Calculated properties

Q: What does DFT (PBEsol) give for Ba4SrMgN2Bi2 (Cmmm)?
A: The arithmetic mean of the Voigt and Reuss shear moduli is 30.67 GPa, the aggregate Young's modulus Y (VRH) is 74.51 GPa, the Poisson's ratio (Voigt–Reuss–Hill average) is 0.215, the v_L (polycrystal) is 3.683 km s⁻¹, the transverse wave speed c_T in a polycrystalline solid is 2.219 km s⁻¹ and the Debye temperature derived from elastic moduli is 236.4 K.